FeAl5 (space group P-62m) (no spin) was studied in WC, where its density of states within about 0.4 eV of the Fermi level equals 0.495 states/eV per atom. Within r2SCAN+rVV10, ordered Ti0.75Hf0.25S0.25Se1.75 (space group Cm) is found to have a density of states within about 0.4 eV of the Fermi level of 0.251 states/eV per atom. Within MS2, Sr2HfH8 (space group C2/m) is found to have a density of states within about 0.4 eV of the Fermi level of 0.097 states/eV per atom. Within SOGGA, ordered Hf0.5Zr0.5C (space group P-6m2) is found to have a density of states within about 0.4 eV of the Fermi level of 0.173 states/eV per atom and an energy relative to the P63/mmc order of 5.580 meV/atom. Within HSE06, Ti5Co6Cu (space group Immm) (uniaxial [001] strain of +1.5%) is found to have a density of states within about 0.4 eV of the Fermi level of 0.399 states/eV per atom, an energy relative to the unstrained cell of 2.025 meV/atom and a uniaxial stress, positive in tension of 3.463 GPa. ordered Mg0.5Zn0.5LaIn (space group Cmcm) was studied in SCAN+rVV10, where its density of states within about 0.4 eV of the Fermi level equals 0.871 states/eV per atom. Within r2SCAN, Ba3SrNi2Sb2O12 (space group P-4m2) (on the lattice of Ba3SrNi2Bi2O12) is found to have a density of states within about 0.4 eV of the Fermi level of 0.608 states/eV per atom, a spin polarisation near the Fermi level of 18.31 % and a largest spin moment on one atom of 1.270 μB. TiVO4 (space group Pmc21) (+1.5% biaxial strain in the (001) plane, other dimensions held) was studied in MS2, where its density of states within about 0.4 eV of the Fermi level equals 0.112 states/eV per atom, its spin polarisation near the Fermi level equals 97.11 % and its largest spin moment on one atom equals 1.053 μB.